According to r2SCAN+rVV10, VNi₅ (#12) (+0.5% uniaxial strain parallel to [001]) has a density of states within about 0.2 eV of the Fermi energy of 0.986 states/eV per atom, an elastic strain energy of 0.212 meV per atom and a tension-positive uniaxial stress of 1.277 GPa. According to HSE03, Ba₂Au₂Zn (#71) (constrained to the Ba₂Rh₂Zn lattice) has a density of states within about 0.2 eV of the Fermi energy of 0.473 states/eV per atom. According to HISS, NiAs-type NbS (P63/mmc) (-1.5% biaxial strain in the (10-10) plane) has a density of states within about 0.2 eV of the Fermi energy of 0.469 states/eV per atom, a mean Fermi speed of 7.594 10⁵ m/s, an elastic strain energy of 8.166 meV per atom and a mean in-plane stress (negative in compression) of -5.865 GPa. According to PBEsol, GePb5C2 (R3m) has a density of states within about 0.2 eV of the Fermi energy of 0.327 states/eV per atom. At the r²SCAN level, CaLaCu₂As₂ (#164) (remark: doubtful: the average over energy may be far from the value at the Fermi level itself, and can even change the other way) shows a density of states within about 0.2 eV of the Fermi energy of 0.309 states/eV per atom. At the vdW-DF-cx level, CsVS2 (C2/c) shows a density of states within about 0.2 eV of the Fermi energy of 0.635 states/eV per atom, a DOS spin polarization near EF of -56.87 % and a largest atomic spin magnetic moment of 0.443 Bohr magnetons. At the r2SCAN+SOC level, NiGaO₃ (#194) ((112̄0)-plane biaxial strain: +1%) shows a density of states within about 0.2 eV of the Fermi energy of 0.239 states/eV per atom, a largest atomic spin magnetic moment of 0.999 Bohr magnetons and a max. abs. orbital moment on a single atom of 0.047 Bohr magnetons. At the HSEsol level, Os₂N (#194) shows a density of states within about 0.2 eV of the Fermi energy of 0.555 states/eV per atom. At the PBEsol level, Ru2AlCu (R-3m) shows a density of states within about 0.2 eV of the Fermi energy of 0.979 states/eV per atom, a mean Fermi speed of 2.587 10⁵ m/s, a Hill shear modulus of 76.12 GPa, a Hill Young's modulus EH of 205.1 GPa, a c11 of 350.6 GPa and a c12 of 177.2 GPa. According to LDA, YNiGa₂Al₄ (#123) has a density of states within about 0.2 eV of the Fermi energy of 0.187 states/eV per atom. According to HSE06, HfZrGa (P63/mmc) has a density of states within about 0.2 eV of the Fermi energy of 0.741 states/eV per atom, a Hill shear modulus of 58.96 GPa, a Hill Young's modulus EH of 151.4 GPa, a c11 of 195.2 GPa, a c12 of 108.7 GPa and a c13 of 61.67 GPa. According to r²SCAN, LuPtP (#187) (constrained to the YPtP lattice) has a density of states within about 0.2 eV of the Fermi energy of 0.334 states/eV per atom and a mean Fermi speed of 6.404 10⁵ m/s. At the rev-vdW-DF2 level, TiPt₈ (#139) shows a density of states within about 0.2 eV of the Fermi energy of 0.924 states/eV per atom. According to LDA, HfTiMoPd (#99) has a density of states within about 0.2 eV of the Fermi energy of 0.690 states/eV per atom and a mean Fermi speed of 3.581 10⁵ m/s. According to optPBE-vdW, CaGa₆ (#123) has a density of states within about 0.2 eV of the Fermi energy of 0.334 states/eV per atom. According to r2SCAN-L, In₂NSb (#26) has a density of states within about 0.2 eV of the Fermi energy of 0.208 states/eV per atom. At the LDA (VWN) level, Co₂ZrGe₂ (#139) ((110)-plane biaxial strain: +1.6%) shows a density of states within about 0.2 eV of the Fermi energy of 0.682 states/eV per atom. At the HSE06 level, TaCuGeSi (#129) shows a density of states within about 0.2 eV of the Fermi energy of 0.190 states/eV per atom, a Hill shear modulus of 95.96 GPa, a Hill Young's modulus EH of 241.9 GPa, a c11 of 284.3 GPa, a c12 of 130.8 GPa and a c13 of 109.6 GPa. According to r²SCAN, ordered Sn₀.₂₅Si₀.₂₅Ge₀.₅ (#156) (at 1.5 GPa) has a density of states within about 0.2 eV of the Fermi energy of 0.051 states/eV per atom. At the SCAN level, ScTaAg (#129) shows a density of states within about 0.2 eV of the Fermi energy of 0.728 states/eV per atom. At the r²SCAN level, ScNi₅ (#216) ((111)-plane biaxial strain: +0.8%) shows a density of states within about 0.2 eV of the Fermi energy of 1.323 states/eV per atom, an elastic strain energy of 1.634 meV per atom and a mean in-plane stress (negative in compression) of 2.576 GPa. According to r2SCAN+SOC, SrPt3P (I4mm) has a density of states within about 0.2 eV of the Fermi energy of 0.629 states/eV per atom. According to optB88-vdW, YCu₅Sb (#123) has a density of states within about 0.2 eV of the Fermi energy of 0.509 states/eV per atom. At the HSE06 level, Al₂In₂N₂PAs (#25) shows a density of states within about 0.2 eV of the Fermi energy of 0.081 states/eV per atom. According to r²SCAN, RuRhGaGe (F-43m) has a density of states within about 0.2 eV of the Fermi energy of 0.244 states/eV per atom, a mean Fermi speed of 3.773 10⁵ m/s, an unscreened plasma energy averaged over polarisation directions of 3.353 eV and a ρ0λ averaged over transport directions of 26.26 10⁻¹⁶ Ω m². According to r2SCAN-L, CaCu5-type SrPt₅ has a density of states within about 0.2 eV of the Fermi energy of 0.636 states/eV per atom. At the rVV10 level, TiSnS₂Se₂ (#6) (at 6 GPa) shows a density of states within about 0.2 eV of the Fermi energy of 0.288 states/eV per atom. At the r2SCAN+SOC level, YCuZn (#63) shows a density of states within about 0.2 eV of the Fermi energy of 0.569 states/eV per atom. According to PBEsol, Ga₂GeTe₄ (#12) has a density of states within about 0.2 eV of the Fermi energy of 0.293 states/eV per atom. According to TM, CdGa₃ (#123) (constrained to the MgGa₃ lattice) has a density of states within about 0.2 eV of the Fermi energy of 0.328 states/eV per atom and a mean Fermi speed of 14.11 10⁵ m/s. At the HSE06 level, TaNi₅ (#189) (-4.5% axial strain along [0001] at fixed cross-section) shows a density of states within about 0.2 eV of the Fermi energy of 0.436 states/eV per atom, an elastic strain energy of 31.04 meV per atom and a tension-positive uniaxial stress of -20.66 GPa. According to LDA, MgSc₂Au (#123) has a density of states within about 0.2 eV of the Fermi energy of 0.904 states/eV per atom and a mean Fermi speed of 2.851 10⁵ m/s.